Calculated properties

rhombohedral BiCsS$_2$ in R3m by DFT-PBEsol => low-frequency dielectric constant 35.2